## α-cristobalite SiO2(101) with 4.9 single silanols per nm², band of the symmetric Si-Cl stretch of Cl bonded to Si (one mode per cell) at the reacting site after the step O-H* + Si(nPr)Cl3 → O-SiCl3* + C3H8, 1.6 nm² cell
DFT (PBEsol) results
remark: the product may have lower forms
mean length of the stretching bonds: 2.031 Å